Within rev-vdW-DF2, the decomposition of surface-bound Mo(CH₂CHCHCH₂)₃ to surface-bound Mo(CH₂CHCHCH₂)₂(CH₂CHCHCH) and H on Mo(110) with 1.7 coadsorbed CH₂CHCHCH₂ per nm² (1.75 nm² cell) (remark: this method missed its lab check on clean surfaces' barriers; any barrier to entering the layer is left out) is found to have a transition-state energy referenced to the vapor-phase reactant of -3.65 eV.
Within CCSD(T)//ωB97X-D3(BJ), the gas-phase ion-pair formation e⁻ + CoCl2(OMe2) → CoCl2⁻ + Me2O⁺ + e⁻ (remark: not checked against measurements) is found to have a thermodynamic threshold energy at 0 K of 8.43 eV.
Within HISS, V_O + F near the interface of a-ZrO₂ on a-Al₂O₃ (0.9 Å into the amorphous Al2O3 from interface 1) (remark: one site in one model; the glass itself may hold the carrier; the same calculation in HSE06 missed its lab check) is found to have a (+1/0) charge transition level above the VBM of amorphous ZrO₂ of 5.40 eV.
a free-standing α-PbO₂-type (Pbcn) GeO₂(100) slab with 6 cation layers (indexed on a 4.3 × 5.3 × 4.8 Å cell, with 1 H2O taken up on each face per 25 Å² cell) was studied in one-shot HSE06 on r2SCAN+rVV10 orbitals and geometries (remark: the same calculation in r2SCAN+rVV10 missed its lab check), where its surface energy (mean of both faces, relative to the crystal and free H2O at 0 K) equals 0.46 J/m2 and its average adsorption energy E_ads per H₂O molecule, referenced to the clean slab (negative if favourable) equals -1.877 eV.
The etch step (*N)SiF3 + HF(g) + NH3(g) → *NH + NH3(g) + SiF4(g) (HF breaking the last Si-N back bond, with NH3 as the proton's relay; once the site has reacted with 2 HF) on amorphous Si3N4 with 4.3 NH2 and 4.3 NH per nm² (at the Si that starts bonded to F at 1.58, F at 1.58, F at 1.58 and N at 1.67 Å, whose 1.67 Å bond breaks, 1.16 nm² cell) was studied in HSE06-D3(BJ)//r2SCAN+rVV10 (remark: not checked against measurements; its edge-sharing tetrahedra may be unusually reactive; one patch of a glass that a learned potential made; one site of one small amorphous model; the surface is metastable, as it has a lower form), where its relative energy of the separated products (separated reactants = 0) equals 0.03 eV, its energy change on forming the adsorbed products from the separated reactants equals -0.70 eV and its E_des (both gaseous products together) equals 0.74 eV.
An O atom (bonded to 3 Ga; 3.02 Å from the defect) at interstitial H (charge -1; as H on metal; nearest metals Ga at 1.6 Å, Ga at 2.6 Å, Ga at 2.7 Å, Ga at 2.8 Å and Zn at 2.9 Å) in gallium zinc oxide (amorphous, 5 Ga per 1 Zn) was studied in r2SCAN (remark: such values missed their lab check; a learned potential made the glass; usually not the lowest form at this charge), where its electric quadrupole coupling constant C_Q of the O-17 nucleus equals 5.55 MHz and its quadrupolar asymmetry parameter η_Q equals 0.61.
a lone Pb ad-atom on Pd(111) was studied in transition-state theory on r2SCAN+rVV10 with PBEsol's prefactor (remark: this method missed its lab check on barriers; the slab's magnetism may be an artefact; only a scale, as the barrier is under 3 kT), where its Γ_hop per path in the easiest direction at 250 °C equals 9.8e+10 s⁻¹ and its Γ_hop per path in the easiest direction at 400 °C equals 1.7e+11 s⁻¹.
Within r2SCAN, an O atom (bonded to 1 Ga and 2 Zn at 1.80 to 1.96 Å) in amorphous In-Ga-Zn oxide (In:Ga:Zn = 2:1:2) (defect-free, quenched sample 6) (remark: such values missed their lab check; a learned potential made the glass) is found to have an electric quadrupole coupling constant C_Q of the O-17 nucleus of 4.16 MHz and a quadrupolar asymmetry parameter η_Q of 0.41.
Within rev-vdW-DF2, an ordered monolayer of the thiol C7H8S (R-SH → RS* + ½ H2, R = benzyl) on clean platinum (111) surface (4.28 molecules per nm², 2 per cell) (remark: this kind of calculation missed its lab check) is found to have a z_max(molecules) − z_max(uncoated surface), excluding H atoms of 6.5 angstrom.
The recoil ejection of Al from the surface of clean (0001) face of α-Al₂O₃ (kick 50° from the outward normal at a random open azimuth to the Al atom, which has 3 Al-O bonds to the surface and is outermost, 1.37 nm² cell at 0 K) was studied in r2SCAN (remark: not checked against measurements), where its unrelaxed binding energy of Al (cost of removal as a neutral atom, all atoms fixed) equals 14.37 eV.
An In atom (bonded to 5 O; to 6 O without the defect; 3.65 Å from the defect) at interstitial H (charge -1; as H on metal; nearest metals Ga at 1.7 Å, Ga at 1.9 Å, Ga at 2.8 Å, Ga at 2.9 Å and In at 3.3 Å) in amorphous 3:2:1 indium-gallium-zinc oxide was studied in r2SCAN (remark: such values missed their lab check, which had only other elements; a learned potential made the glass; usually not the lowest form at this charge), where its indium-115 quadrupolar coupling C_Q equals 204 MHz and its quadrupolar asymmetry parameter η_Q equals 0.60.
Within r2SCAN, a Ga atom (bonded to 4 O; 3.51 Å from the defect) at an O vacancy holding one H (charge +1; as H on metal; the missing O was bonded to 1 In, 1 Ga and 2 Zn; nearest metals Zn at 1.9 Å, Zn at 2.0 Å, Ga at 2.4 Å, In at 2.4 Å and Zn at 2.9 Å) in amorphous In-Ga-Zn oxide (In:Ga:Zn = 1:3:6) (remark: such values missed their lab check; a learned potential made the glass; the sign means little, as η is near 1) is found to have a nuclear quadrupole coupling constant C_Q of ⁷¹Ga of -10.5 MHz and a quadrupolar asymmetry parameter η_Q of 0.99.
Within r2SCAN, InGaZnO₄ (space group R3m) doped with 1.4×10²¹ cm⁻³ Y on 11.1% of the In sites (crystal with Ga and Zn in separate layers, periodic array of neutral dopants, at the undoped r2SCAN lattice, no spin-orbit coupling) (remark: not checked against measurements) is found to have a number of itinerant carriers in the host bands per dopant of 0.00.
An In atom (bonded to 5 O; to 6 O without the defect; 2.72 Å from the defect) at two interstitial H from a split H2 (charge 0; as one H on metal and a hydroxyl; the metals nearest to either H are In at 1.8 Å, Ga at 2.6 Å, In at 2.7 Å, In at 2.7 Å and In at 2.8 Å) in amorphous In-Ga oxide (In:Ga = 2:1) was studied in r2SCAN (remark: not checked against measurements; a learned potential made the glass; with the core hole its sign may differ), where its initial-state chemical shift of the In 1s binding energy from its mean in the defect-free film equals 0.64 eV and its defect-induced initial-state shift in the In 1s binding energy of the same atom equals 0.13 eV.
Within PBE0-D3(BJ) on r2SCAN+rVV10 geometries, the reaction Mg-O + NH3 → Mg-NH2 + H-O of one molecule with one Mg-O bond in glassy MgSiO₃ (at one 2.09 Å bond picked as typical, with the attacked Mg bonded to 5 O, and the leaving O to 1 Si and 3 Mg at angles of 91°, 95° and 104° to the bond) (remark: the same calculation in r2SCAN+rVV10 missed its lab check on reaction energies; a learned potential made the glass; other bonds change too; the search is unsure in glasses with a metal) is found to have a reaction energy ΔE referenced to the isolated molecule and the bare glass, negative if favorable of 2.15 eV.
Within PBE0-D3(BJ)/SMD//B3LYP-D4, the aqueous cleavage of the Si-O bond of Si(OCH3)2(CH2OC(O)(CH2CH2CH3))-OCH3 by acid hydrolysis with H3O⁺ (3 further explicit waters, etchant at 1 mol/L, associative path) (remark: this method missed its lab check; probably too high, as the hydronium must stay beside the bond) is found to have a relative free energy of the product complex (PC) at 25 °C, with the sum of the isolated reactants set to zero of 17.2 kJ/mol.
The reaction Si-N + HCl → Si-Cl + H-N of one molecule with one Si-N bond in hydrogenated amorphous silicon carbonitride (a-SiCN:H, 21 at.% H, Si₄₆N₃₂C₂₆H₂₈ cell) (at one 1.71 Å bond picked for a low transition state and as typical, with the attacked Si bonded to 1 H and 3 N, and the leaving N to 1 H and 2 Si at angles of 92° and 131° to the bond) was studied in r2SCAN+rVV10 (remark: the glass is a bond-switching model; this glass's gap and easiest reactions may be those of defects; the highest of 2 saddles; the attacked bond doesn't fully break), where its ZPE correction to the TS energy (relative to the gas-phase molecule and the empty glass) equals 0.01 eV.
Within r2SCAN ΔSCF, a Ga atom (neighbours O at 1.83, 1.85, 1.87 and 1.92 Å; nearest metal Ga at 3.13 Å; 2.21 Å from the defect) at interstitial H (charge +1; as a hydroxyl; nearest metals Ga at 2.2 Å, Ga at 2.4 Å, Zn at 2.5 Å, Zn at 2.7 Å and Zn at 2.9 Å) in gallium zinc oxide (amorphous, 1 Ga per 2 Zn) (remark: not checked against measurements; a learned potential made the glass; without the cell's charged background, about 0.2 eV higher per unit of positive charge) is found to have a Ga 2p chemical shift in binding energy, referenced to the average of all Ga sites in the defect-free film of 0.38 eV.
An ordered monolayer of the thiol C6H6S (R-SH → RS* + ½ H2, R = phenyl) on pristine (001) surface of β-Mo₂N (3.69 molecules per nm², 2 per cell) was studied in rev-vdW-DF2 (remark: not checked against measurements; r2SCAN+rVV10's magnetism here may be an artefact; the uncoated surface has a lower, rebuilt form; a ring has leant over, and binds through its carbons), where its SAM formation energy per molecule vs the unfunctionalized surface and gas-phase precursor (negative if exothermic) equals -2.53 eV and its grafting energy per unit area from the vapour onto the ungrafted surface (negative = favourable) equals -9.3 eV/nm².
Within PBEsol ΔSCF on r2SCAN+rVV10 geometries, a C atom (in C2H5Zn; bonded to 2 H, C and Zn) of reacted ZnEt2 (split into C2H5Zn (on Ge and O) and C2H5 (on Si)) on Si₀.₅Ge₀.₅(100) with Si–OH and Ge–H on every dimer, alternating sides along the dimer row (coverage 0.82 per nm²) (remark: its lab check passed, but had no case like this; one random arrangement of the alloy; other products may be lower) is found to have a C 1s core ionization energy (relative to the vacuum level of the surface with no adsorbate, calibrated using one experimental peak) of 288.42 eV.
Within r2SCAN+rVV10, a cluster of 6 tin atoms on adsorbate-free CoSi₂(111) whose surface is a Si-Co-Si trilayer (lowest heaped or upright form) is found to have a minimum intra-cluster Sn-Sn bond length of 2.85 angstrom, a nearest-neighbor distance to a surface Co atom of 2.51 angstrom, a net Bader charge of the cluster of 1.43 e, a total Hirshfeld spin moment of the cluster of 0.0 μ_B and an adhesion energy of the cluster to the support, without cluster relaxation energy (positive = attractive) of 11.90 eV.
Si-Si bond oxidation in an aqueous medium with HO₂⁻ as the oxidant (silicon represented by a SiH₂(SiH₃)-SiH₃ cluster) (1 further explicit water, etchant at 1 mol/L, multistep oxidation) was studied in ωB97M-V/C-PCM//B3LYP-D4 (remark: this method missed its lab check; with so few waters the barrier may be far off), where its Gibbs free energy barrier at 25 °C (largest rise from the reactants or any preceding minimum) equals 26.1 kJ/mol and its lg(k/s⁻¹) per bond from Eyring theory at 25 °C and c(etchant) = 1 mol/L equals 8.2.
the noncentrosymmetric orthorhombic Pca2₁ polymorph of ZrO₂ ((011) film at +3% biaxial strain, uniform polarization reversal with the polar and spacer layers swapping roles) was studied in r2SCAN+rVV10, where its average anion displacement during polarization switching, measured against the cations equals 0.496 angstrom and its Z* of an anion averaged over its travel equals -1.92 e.
A titanium atom occupying an aluminum lattice site (Ti(Al)) in rhombohedral AlLaO₃ in No. 167 (in its lowest form at each charge) was studied in HSE06 (remark: rough, as the host's stress is far from linear; not checked against measurements), where its pressure derivative of the (+1/0) level position above the valence-band maximum equals 22 meV/GPa and its linear pressure coefficient of E_CBM − ε(+1/0) equals -31 meV/GPa.